Simulation summary

triclinic Be2(NH3)B2N2F4 [P1, no. 1]
functional: r²SCAN+rVV10
computed band gap Eg: 3.27 eV

cubic Al7Si [Fm-3m, no. 225]
functional: r2SCAN
computed band gap Eg: 0.00 eV